Relaxed structures from a DFT study of N on O's site next to Ti on Hf's site in HfSiO4 (I41/amd)

They can include metastable forms and reference structures, such as a clean host or a free molecule. Learned potentials proposed many of the starting structures, and made any amorphous part.

A periodic cell (Hf29NO119Si30Ti, charge -1), relaxed in DD-r2SCAN (26.9% exact exchange):
180
Lattice="9.8282 3.2761 8.9057 3.2761 -9.8282 -8.9057 -3.2761 9.8282 -8.9057" pbc="T T T"
O 0.004 1.203 -15.905
O 1.205 -3.301 -14.43
O 1.206 -0.008 -13.773
Hf 3.276 0 -13.359
Si 0.004 3.265 -13.353
O 3.277 -2.068 -12.943
O 3.275 2.066 -12.943
O 0 2.056 -12.287
O 0.007 4.475 -12.287
Si 3.277 -3.275 -11.874
Si 3.276 3.274 -11.874
O 2.07 -0.004 -11.459
O 4.484 0.004 -11.458
O -2.054 6.55 -11.457
O 2.078 -3.266 -10.801
O 4.486 -3.273 -10.807
O 2.065 3.276 -10.809
O 4.471 3.262 -10.795
Si 3.215 -6.555 -10.395
Si 3.277 0 -10.389
Hf 0.001 3.264 -10.389
Hf 6.552 3.339 -10.42
O 6.555 -1.192 -9.973
O 0 1.196 -9.975
O 6.555 1.227 -9.986
O 0.012 5.342 -9.975
O 3.252 -7.759 -9.318
O 3.246 -5.348 -9.321
O 3.284 -1.206 -9.319
O 3.27 1.206 -9.319
O 3.3 5.346 -9.319
Hf 3.268 -3.278 -8.905
Si 6.554 0.025 -8.913
Hf 3.28 3.278 -8.905
Hf 9.821 3.275 -8.905
Si 0.009 6.549 -8.907
O 1.219 -3.254 -8.476
O 5.344 -3.273 -8.49
O 1.207 3.273 -8.49
O 5.338 3.291 -8.481
O 7.762 3.291 -8.481
O 5.336 -6.551 -7.839
O 1.207 -0.012 -7.842
O 5.347 0.015 -7.842
O 7.761 0.015 -7.843
O -1.202 6.551 -7.842
O 1.213 6.552 -7.838
Hf 3.267 -6.555 -7.419
Si 6.55 -3.273 -7.42
Hf 3.277 -0.001 -7.421
Si 0.001 3.273 -7.42
Si 6.55 3.283 -7.423
Hf 3.283 6.553 -7.419
O 3.287 -4.485 -7
O 3.292 -2.069 -6.998
O 3.266 2.07 -7
O 9.828 2.064 -7.003
O 3.261 4.485 -6.998
O 6.551 -4.484 -6.357
O 6.551 -2.064 -6.358
O -0.001 2.064 -6.358
O 6.549 2.073 -6.355
O 0 4.483 -6.357
O -0.001 8.62 -6.355
O 6.548 4.482 -6.342
Hf 6.556 -6.549 -5.94
Si 3.294 -3.278 -5.931
Hf 6.559 0.001 -5.939
Si 3.258 3.277 -5.931
Si 9.826 3.269 -5.934
Hf -0.004 6.547 -5.936
Hf 6.551 6.554 -5.934
O 4.484 -6.56 -5.518
O 2.069 -0.003 -5.522
O 4.484 0.004 -5.522
O 8.624 -0.025 -5.524
O 8.622 6.548 -5.511
O 2.066 6.56 -5.517
O 4.481 6.557 -5.51
O 2.083 -3.279 -4.865
O 4.499 -3.28 -4.859
O 8.614 -3.269 -4.881
O 2.053 3.276 -4.86
O 4.469 3.279 -4.866
O 8.617 3.27 -4.868
O 2.069 9.834 -4.869
Si 3.276 0 -4.454
Hf 6.542 3.277 -4.455
Hf 6.594 -3.275 -4.439
Si 9.828 -0.065 -4.439
Hf -0.043 3.275 -4.438
Si 3.271 6.563 -4.447
O 6.554 -5.35 -4.039
O 6.549 -1.203 -4.037
O -0.003 1.202 -4.039
O 6.548 1.209 -4.039
O 0.003 5.348 -4.036
O 6.548 5.345 -4.031
O 6.555 7.761 -4.033
N 9.827 -5.234 -3.374
O 9.828 -1.257 -3.369
O 3.282 -1.208 -3.385
O 3.271 1.208 -3.386
O 9.827 1.182 -3.405
O 3.268 5.353 -3.381
O 3.275 7.772 -3.381
Ti 9.828 -3.485 -2.996
Hf 3.303 -3.281 -2.967
Si 0.001 -0.001 -2.968
Si 6.549 0.002 -2.969
Hf 9.824 3.244 -2.968
Hf 3.247 3.281 -2.968
Si 6.551 6.554 -2.966
Hf 3.281 9.859 -2.968
O 7.819 -3.285 -2.556
O 11.835 -3.287 -2.555
O 5.329 3.278 -2.553
O 7.748 3.273 -2.556
O 5.356 9.832 -2.554
O 5.386 -3.275 -2.546
O 1.164 3.278 -2.546
O 1.213 0.002 -1.904
O 5.339 0.001 -1.904
O 7.749 0.011 -1.897
O 5.343 6.556 -1.9
O 7.76 6.552 -1.9
Si 6.612 -3.278 -1.49
Hf 9.828 -0.056 -1.514
Hf 3.276 0 -1.484
Si 6.539 3.276 -1.488
Hf 3.273 6.566 -1.482
Si 6.564 9.829 -1.486
O 3.288 -2.072 -1.071
O 3.26 2.072 -1.073
O 9.829 2.056 -1.084
O 3.26 4.488 -1.072
O 9.827 -4.455 -1.04
O 9.828 -2.014 -0.985
O 6.58 -2.071 -0.416
O 6.539 2.071 -0.42
O 6.547 4.485 -0.422
O 6.556 8.62 -0.419
O 6.564 11.033 -0.415
Si 9.827 -3.245 0.011
Hf 6.562 0 -0.002
Si 3.263 3.28 -0.004
Si 9.829 3.255 -0.01
Hf 6.552 6.551 0.007
O 2.068 -0.002 0.415
O 4.483 -0.001 0.414
O 8.614 0.022 0.429
O 8.623 6.549 0.414
O 4.48 6.554 0.414
O 8.623 -3.279 1.093
O 11.032 -3.28 1.093
O 4.475 3.278 1.057
O 8.621 3.264 1.057
Si 3.276 -0.002 1.483
Si 9.831 0.007 1.481
Hf 6.55 3.276 1.482
Hf 6.554 9.821 1.491
O 6.55 -1.207 1.905
O 6.546 1.205 1.895
O 6.551 5.346 1.899
O 6.552 7.752 1.893
O 9.832 -1.202 2.553
O 3.273 1.206 2.55
O 9.834 1.207 2.56
Si 6.553 0.005 2.969
Hf 9.822 3.276 2.965
Si 6.551 6.552 2.98
O 5.344 3.267 3.362
O 7.758 3.266 3.362
O 7.762 0.007 4.036
O 7.765 6.559 4.024
Si 6.551 3.322 4.445
Hf 9.838 0.002 4.45
O 9.832 2.067 4.871
O 6.552 2.093 5.503
O 8.634 3.262 7.017

A periodic cell (Hf29NO119Si30Ti, charge +1), relaxed in r2SCAN:
180
Lattice="9.8719 3.2906 8.956 3.2906 -9.8719 -8.956 -3.2906 9.8719 -8.956" pbc="T T T"
O 0.001 1.207 -16.006
Si 0.003 -0.007 -14.926
O 1.224 -3.307 -14.504
O 1.216 -0.005 -13.845
Hf 3.288 0.004 -13.434
Si -0.017 3.287 -13.437
O 3.304 -2.064 -13.008
O 3.308 2.072 -13.013
O -0.015 2.071 -12.362
O -0.005 4.502 -12.36
Si 3.298 -3.282 -11.935
Hf 0.003 -0.002 -11.944
Si 3.301 3.28 -11.929
O 2.084 0.005 -11.523
O 4.52 0.017 -11.52
O -2.079 6.58 -11.521
O 2.072 -3.299 -10.87
O 4.508 -3.279 -10.851
O 2.079 3.272 -10.864
O 4.512 3.327 -10.839
Si 3.226 -6.577 -10.458
Hf 0 3.291 -10.453
Si 3.298 0.004 -10.446
Hf 6.57 3.25 -10.316
O 6.593 -1.221 -10.044
O -0.009 1.215 -10.035
O 6.578 1.192 -10.041
O 0.014 5.369 -10.036
O 3.258 -7.794 -9.381
O 3.257 -5.364 -9.378
O 3.291 -1.214 -9.373
O 3.31 1.218 -9.368
O 3.298 5.371 -9.37
Si 0.003 0.003 -8.956
Si 6.586 -0.026 -8.951
Hf 3.276 3.297 -8.95
Si 0.004 6.58 -8.954
Hf 3.298 -3.29 -8.949
O 1.218 3.283 -8.557
O 1.215 -3.29 -8.539
O 5.38 -3.271 -8.514
O 5.37 3.276 -8.499
O 7.793 3.27 -8.505
O 5.343 -6.591 -7.891
O 1.218 0.001 -7.882
O 5.376 -0.032 -7.872
O 7.799 -0.003 -7.877
O -1.214 6.571 -7.878
O 1.22 6.595 -7.881
Hf 3.27 -6.585 -7.475
Hf 3.289 -0.003 -7.461
Si 0.019 3.301 -7.466
Hf 3.289 6.588 -7.46
Si 6.608 -3.312 -7.45
Si 6.585 3.275 -7.418
O 3.29 -4.51 -7.046
O 3.295 -2.081 -7.042
O 3.294 2.074 -7.042
O 9.883 2.067 -7.043
O 3.288 4.507 -7.047
O 6.576 -4.53 -6.383
O 0.031 2.08 -6.399
O 6.583 2.056 -6.362
O 0.072 4.522 -6.403
O 6.587 4.499 -6.367
O 0.015 8.659 -6.383
O 6.695 -2.12 -6.34
Hf 6.539 -6.596 -5.994
Si 3.297 -3.297 -5.966
Hf -0.003 0.014 -5.969
Hf 6.585 -0.019 -5.955
Si 3.303 3.292 -5.971
Hf 0.013 6.581 -5.967
Hf 6.576 6.58 -5.982
O 4.487 -6.591 -5.556
O 2.072 -0.002 -5.554
O 4.508 -0.021 -5.55
O 2.084 6.6 -5.553
O 4.51 6.59 -5.559
O 8.644 6.585 -5.566
O 8.662 0.001 -5.546
O 2.082 -3.291 -4.889
O 4.515 -3.302 -4.889
O 2.098 3.293 -4.884
O 4.514 3.295 -4.895
O 8.662 3.276 -4.893
O 2.093 9.946 -4.876
N 8.833 -3.703 -4.719
Si 3.288 -0.006 -4.479
Si 9.879 -0.012 -4.481
Hf 0.032 3.306 -4.479
Hf 6.582 3.285 -4.465
Si 3.297 6.597 -4.479
Hf 6.581 -3.323 -4.437
O 6.577 -5.382 -4.051
O 6.612 -1.233 -4.055
O -0.02 1.225 -4.058
O 6.579 1.199 -4.055
O 0.021 5.38 -4.058
O 6.584 5.37 -4.061
O 6.573 7.805 -4.064
O 9.455 -4.836 -3.951
O 9.855 -1.262 -3.42
O 3.288 -1.22 -3.4
O 3.286 1.211 -3.406
O 9.882 1.183 -3.388
O 3.292 5.387 -3.4
O 3.295 7.827 -3.411
Hf 3.297 -3.294 -2.977
Si 6.588 -0.014 -2.979
Hf 3.272 3.291 -2.991
Si 6.58 6.588 -2.991
Hf 3.293 9.868 -2.996
Ti 9.874 -3.121 -2.916
O 5.402 -3.296 -2.566
O 11.858 -3.281 -2.572
O 1.162 3.294 -2.57
O 5.353 3.286 -2.577
O 7.794 3.279 -2.58
O 5.359 9.889 -2.56
O 7.849 -3.23 -2.537
O 1.192 -0.005 -1.908
O 5.369 -0.016 -1.909
O 7.804 -0.009 -1.904
O 5.365 6.59 -1.914
O 7.793 6.59 -1.909
Si 6.615 -3.278 -1.479
Hf 3.286 -0.004 -1.502
Hf 9.875 0.017 -1.474
Si 6.574 3.285 -1.514
Hf 3.293 6.572 -1.486
Si 6.579 9.875 -1.485
O 9.866 -4.519 -1.185
O 3.292 -2.079 -1.078
O 9.861 -2.089 -1.103
O 3.258 2.072 -1.097
O 9.877 2.08 -1.08
O 3.252 4.501 -1.093
O 6.582 -2.071 -0.395
O 6.58 2.071 -0.438
O 6.578 4.503 -0.447
O 6.58 8.66 -0.401
O 6.571 11.092 -0.414
Si 9.861 -3.333 -0.048
Hf 0.013 0.005 0.003
Hf 6.582 -0.003 0.001
Si 3.26 3.284 -0.021
Hf 6.585 6.579 -0.014
O 2.078 -0.009 0.411
O 4.507 0.008 0.414
O 8.664 0.003 0.414
O 4.514 6.543 0.41
O 8.662 6.615 0.425
O 8.655 -3.329 1.041
O 11.069 -3.327 1.039
O 4.487 3.289 1.03
O 8.66 3.276 1.074
Hf 6.57 3.285 1.427
Si 3.293 -0.006 1.489
Si 9.874 0.005 1.497
Hf 6.584 9.866 1.502
O 6.59 -1.198 1.934
O 6.604 1.229 1.893
O 6.674 5.351 1.857
O 6.5 7.776 1.964
O 9.862 -1.214 2.567
O 3.275 1.209 2.563
O 9.872 1.219 2.576
Si 6.589 0.035 2.987
Si 6.718 6.527 2.969
O 5.324 3.256 3.298
O 7.772 3.398 3.394
O 7.929 6.679 3.994
O 7.787 0.071 4.088
Si 6.495 3.457 4.362
Hf 9.883 0.01 4.483
O 9.842 2.088 4.899
O 6.555 2.457 5.612
Si 9.842 3.304 5.977
O 8.622 3.343 7.056

A periodic cell (Hf29NO119Si30Ti, net moment 1 μB), relaxed in r2SCAN:
180
Lattice="9.8719 3.2906 8.956 3.2906 -9.8719 -8.956 -3.2906 9.8719 -8.956" pbc="T T T"
O 0.001 1.211 -15.999
O 1.215 -3.311 -14.51
O 1.211 -0.013 -13.847
Hf 3.291 -0.001 -13.435
Si 0.001 3.284 -13.431
O 3.291 -2.076 -13.019
O 3.284 2.075 -13.019
O 0 2.067 -12.358
O 0.008 4.5 -12.355
Si 3.289 -3.289 -11.941
Si 3.291 3.291 -11.946
O 2.075 -0.004 -11.525
O 4.506 0.002 -11.528
O -2.061 6.579 -11.523
O 2.074 -3.29 -10.866
O 4.503 -3.287 -10.863
O 2.082 3.291 -10.864
O 4.515 3.303 -10.88
Si 3.227 -6.583 -10.45
Si 3.292 0.001 -10.45
Hf 0.001 3.285 -10.449
Hf 6.581 3.32 -10.442
O 6.584 -1.211 -10.032
O 0.001 1.209 -10.037
O 6.584 1.218 -10.042
O 0.018 5.366 -10.035
O 3.259 -7.796 -9.372
O 3.261 -5.367 -9.376
O 3.291 -1.212 -9.372
O 3.296 1.218 -9.376
O 3.322 5.367 -9.372
Hf 3.29 -3.291 -8.956
Si 0.001 -0.005 -8.962
Si 6.584 0.009 -8.96
Hf 3.292 3.294 -8.953
Hf 9.869 3.29 -8.954
Si 0.01 6.58 -8.958
O 1.215 -3.295 -8.54
O 5.367 -3.291 -8.538
O 1.215 3.289 -8.539
O 5.362 3.295 -8.532
O 7.798 3.294 -8.531
O 5.356 -6.579 -7.882
O 1.215 0 -7.884
O 5.369 0.006 -7.882
O 7.798 0.007 -7.881
O -1.209 6.582 -7.885
O 1.223 6.582 -7.881
Hf 3.281 -6.581 -7.461
Si 6.582 -3.29 -7.463
Hf 3.294 0.001 -7.465
Si -0.001 3.291 -7.464
Si 6.579 3.294 -7.46
Hf 3.296 6.584 -7.461
O 3.299 -4.505 -7.045
O 3.295 -2.076 -7.044
O 3.283 2.077 -7.045
O 9.872 2.069 -7.046
O 3.282 4.507 -7.043
O 6.589 -4.504 -6.388
O 6.584 -2.074 -6.388
O -0.009 2.077 -6.388
O 6.578 2.079 -6.385
O -0.001 4.506 -6.389
O 6.578 4.509 -6.384
O 0 8.656 -6.389
Hf 6.574 -6.582 -5.977
Si 3.302 -3.291 -5.967
Hf 0.004 0 -5.977
Hf 6.584 0.001 -5.972
Si 3.279 3.292 -5.967
Si 9.87 3.283 -5.969
Hf 0.001 6.58 -5.971
Hf 6.58 6.586 -5.967
O 4.504 -6.583 -5.552
O 2.077 0 -5.555
O 4.507 0.001 -5.554
O 8.658 -0.02 -5.553
O 2.074 6.585 -5.552
O 4.503 6.583 -5.55
O 8.657 6.579 -5.55
O 2.088 -3.292 -4.889
O 4.517 -3.291 -4.889
O 8.66 -3.266 -4.874
O 2.064 3.291 -4.889
O 4.493 3.292 -4.89
O 8.655 3.28 -4.892
O 2.077 9.879 -4.896
Hf 6.608 -3.287 -4.477
Si 3.292 0 -4.478
Si 9.873 -0.045 -4.476
Hf -0.028 3.293 -4.476
Hf 6.572 3.292 -4.477
Si 3.287 6.586 -4.475
O 6.594 -5.367 -4.065
O 6.586 -1.214 -4.058
O -0.014 1.215 -4.065
O 6.578 1.216 -4.062
O -0.005 5.366 -4.058
O 6.579 5.367 -4.058
O 6.583 7.797 -4.058
N 9.871 -5.252 -3.394
O 9.872 -1.271 -3.401
O 3.297 -1.215 -3.402
O 3.283 1.215 -3.402
O 9.871 1.175 -3.401
O 3.282 5.37 -3.4
O 3.291 7.802 -3.4
Hf 3.315 -3.294 -2.983
Ti 9.871 -3.242 -2.953
Si 0 0.001 -2.99
Si 6.581 0.002 -2.985
Hf 3.264 3.293 -2.984
Hf 9.869 3.274 -2.989
Si 6.581 6.582 -2.982
Hf 3.295 9.883 -2.985
O 5.425 -3.294 -2.573
O 7.883 -3.294 -2.559
O 11.859 -3.295 -2.559
O 1.154 3.288 -2.572
O 5.351 3.294 -2.568
O 7.787 3.289 -2.571
O 5.377 9.873 -2.572
O 1.21 0.001 -1.909
O 5.366 0.003 -1.909
O 7.796 0.001 -1.91
O 5.366 6.582 -1.907
O 7.797 6.582 -1.907
Si 6.643 -3.292 -1.495
Hf 3.289 0 -1.495
Hf 9.872 -0.013 -1.496
Si 6.57 3.293 -1.497
Hf 3.29 6.587 -1.492
Si 6.592 9.872 -1.495
O 3.307 -2.079 -1.081
O 9.871 -2.078 -1.093
O 3.269 2.078 -1.082
O 9.871 2.071 -1.082
O 3.27 4.505 -1.082
O 9.871 -4.494 -1.05
O 6.608 -2.075 -0.421
O 6.576 2.078 -0.421
O 6.577 4.507 -0.416
O 6.586 8.658 -0.415
O 6.583 11.089 -0.421
Si 9.871 -3.276 0.001
Hf 6.582 0 -0.001
Si 3.277 3.292 -0.005
Hf 6.581 6.583 0.009
O 2.074 -0.003 0.414
O 4.503 0.002 0.414
O 8.659 -0.004 0.417
O 4.505 6.58 0.415
O 8.659 6.581 0.414
O 8.66 -3.268 1.085
O 11.082 -3.269 1.085
O 4.497 3.291 1.065
O 8.657 3.288 1.068
Si 3.289 -0.001 1.491
Si 9.874 0.001 1.493
Hf 6.578 3.293 1.48
Hf 6.583 9.865 1.493
O 6.578 -1.212 1.91
O 6.583 1.217 1.903
O 6.581 5.365 1.927
O 6.581 7.788 1.913
O 9.875 -1.208 2.576
O 3.284 1.214 2.566
O 9.879 1.217 2.566
Si 6.583 0.005 2.984
Si 6.581 6.582 3.011
O 5.358 3.276 3.388
O 7.802 3.277 3.389
O 7.799 0.007 4.061
O 7.792 6.606 4.082
Hf 9.881 0.001 4.479
Si 6.58 3.295 4.451
O 9.879 2.077 4.892
O 6.581 2.096 5.544
O 8.648 3.302 7.033

A periodic cell (Hf29NO119Si30Ti, charge -1), relaxed in r2SCAN:
180
Lattice="9.8719 3.2906 8.956 3.2906 -9.8719 -8.956 -3.2906 9.8719 -8.956" pbc="T T T"
O 0.004 1.211 -15.996
O 1.212 -3.314 -14.514
O 1.214 -0.008 -13.849
Hf 3.291 0 -13.434
Si 0.004 3.28 -13.428
O 3.291 -2.075 -13.018
O 3.289 2.073 -13.018
O 0 2.064 -12.355
O 0.006 4.498 -12.354
Si 3.292 -3.289 -11.941
Si 3.29 3.289 -11.942
O 2.077 -0.004 -11.525
O 4.505 0.004 -11.525
O -2.062 6.58 -11.524
O 2.085 -3.281 -10.861
O 4.508 -3.288 -10.866
O 2.072 3.291 -10.868
O 4.492 3.277 -10.855
Si 3.234 -6.584 -10.453
Hf 6.581 3.353 -10.481
Si 3.291 0 -10.448
Hf 0.002 3.279 -10.447
O 6.584 -1.201 -10.03
O 0.001 1.204 -10.033
O 6.583 1.233 -10.046
O 0.011 5.363 -10.033
O 3.269 -7.796 -9.369
O 3.264 -5.369 -9.371
O 3.298 -1.213 -9.37
O 3.285 1.214 -9.37
O 3.312 5.368 -9.369
Hf 3.283 -3.293 -8.955
Si 6.583 0.025 -8.964
Hf 3.295 3.292 -8.955
Hf 9.864 3.289 -8.955
Si 0.008 6.578 -8.957
O 1.226 -3.272 -8.527
O 5.366 -3.288 -8.54
O 1.214 3.288 -8.54
O 5.359 3.304 -8.531
O 7.8 3.304 -8.531
O 5.359 -6.58 -7.882
O 1.214 -0.012 -7.884
O 5.369 0.015 -7.884
O 7.798 0.015 -7.885
O -1.21 6.58 -7.884
O 1.22 6.581 -7.881
Hf 3.283 -6.584 -7.46
Si 6.579 -3.288 -7.462
Hf 3.291 -0.001 -7.463
Si 0.001 3.288 -7.462
Si 6.579 3.298 -7.466
Hf 3.297 6.582 -7.461
O 3.302 -4.507 -7.041
O 3.305 -2.076 -7.04
O 3.281 2.077 -7.042
O 9.872 2.071 -7.045
O 3.276 4.507 -7.039
O 6.58 -4.506 -6.391
O 6.58 -2.07 -6.392
O 0 2.071 -6.392
O 6.579 2.08 -6.389
O 0.001 4.505 -6.391
O 6.577 4.504 -6.377
O -0.001 8.656 -6.389
Hf 6.585 -6.578 -5.974
Si 3.307 -3.292 -5.964
Hf 6.588 0.001 -5.973
Si 3.273 3.291 -5.964
Si 9.87 3.284 -5.968
Hf -0.005 6.576 -5.969
Hf 6.581 6.583 -5.967
O 4.507 -6.588 -5.551
O 2.076 -0.003 -5.555
O 4.506 0.004 -5.555
O 8.66 -0.023 -5.558
O 2.073 6.589 -5.55
O 4.503 6.585 -5.544
O 8.658 6.577 -5.544
O 2.089 -3.293 -4.891
O 4.52 -3.294 -4.885
O 8.649 -3.281 -4.909
O 2.061 3.29 -4.885
O 4.492 3.293 -4.892
O 8.653 3.285 -4.894
O 2.076 9.876 -4.895
Hf 6.622 -3.289 -4.463
Si 9.872 -0.063 -4.464
Si 3.291 0 -4.479
Hf -0.042 3.29 -4.463
Hf 6.572 3.291 -4.48
Si 3.285 6.592 -4.472
O 6.584 -5.372 -4.064
O 6.577 -1.21 -4.062
O -0.003 1.209 -4.064
O 6.577 1.217 -4.064
O 0.004 5.37 -4.061
O 6.578 5.367 -4.056
O 6.584 7.798 -4.058
N 9.871 -5.262 -3.39
O 9.872 -1.261 -3.386
O 3.296 -1.216 -3.403
O 3.286 1.215 -3.403
O 9.87 1.191 -3.422
O 3.283 5.374 -3.399
O 3.289 7.808 -3.398
Ti 9.871 -3.488 -3.006
Hf 3.316 -3.295 -2.984
Si 0.001 -0.001 -2.985
Si 6.578 0.002 -2.986
Hf 3.264 3.295 -2.985
Hf 9.868 3.26 -2.985
Si 6.581 6.583 -2.982
Hf 3.295 9.901 -2.984
O 5.404 -3.29 -2.561
O 7.849 -3.297 -2.573
O 11.893 -3.299 -2.573
O 1.176 3.292 -2.562
O 5.352 3.293 -2.57
O 7.785 3.288 -2.572
O 5.377 9.875 -2.571
O 1.22 0.002 -1.913
O 5.361 0.001 -1.912
O 7.785 0.011 -1.906
O 5.365 6.585 -1.908
O 7.797 6.581 -1.908
Si 6.636 -3.292 -1.497
Hf 9.872 -0.055 -1.523
Hf 3.29 0 -1.493
Si 6.569 3.291 -1.496
Hf 3.288 6.594 -1.49
Si 6.592 9.872 -1.494
O 3.301 -2.079 -1.078
O 3.276 2.079 -1.08
O 9.872 2.063 -1.092
O 3.276 4.509 -1.08
O 9.871 -4.481 -1.042
O 9.872 -2.026 -1.001
O 6.606 -2.078 -0.416
O 6.569 2.078 -0.42
O 6.577 4.507 -0.422
O 6.585 8.656 -0.419
O 6.592 11.084 -0.416
Si 9.871 -3.26 0.011
Hf 6.59 0 -0.001
Si 3.279 3.294 -0.004
Si 9.873 3.27 -0.01
Hf 6.581 6.58 0.007
O 2.075 -0.002 0.415
O 4.505 -0.001 0.415
O 8.651 0.019 0.429
O 4.502 6.583 0.415
O 8.659 6.578 0.415
O 8.659 -3.291 1.101
O 11.083 -3.291 1.101
O 4.498 3.293 1.065
O 8.657 3.279 1.065
Si 3.29 -0.002 1.491
Si 9.874 0.006 1.489
Hf 6.579 3.29 1.491
Hf 6.583 9.865 1.499
O 6.579 -1.215 1.914
O 6.576 1.212 1.904
O 6.581 5.368 1.908
O 6.581 7.789 1.902
O 9.875 -1.21 2.57
O 3.288 1.213 2.566
O 9.878 1.215 2.575
Si 6.582 0.004 2.986
Hf 9.865 3.29 2.981
Si 6.581 6.582 2.997
O 5.366 3.28 3.379
O 7.794 3.279 3.379
O 7.803 6.591 4.047
O 7.799 0.005 4.06
Hf 9.88 0.002 4.476
Si 6.58 3.334 4.472
O 9.876 2.074 4.896
O 6.582 2.095 5.535
O 8.67 3.277 7.058
